{"formula": "HfNF", "sg": "R-3m", "xc": "GGA-PBEsol", "bulk modulus [GPa]": 191}
{"formula": "Zr6BSi2", "sg": "P-62m", "xc": "r2SCAN+rVV10", "volume [Å³ per atom]": 19}
{"formula": "NaPbIrH6", "sg": "P3m1", "xc": "rSCAN", "computed smallest direct gap [eV]": 2.715}
{"formula": "Co4Ti3Mn", "sg": "Im-3m", "xc": "r²SCAN", "remark": "without LO-TO splitting", "top optical phonon [cm⁻¹]": 313}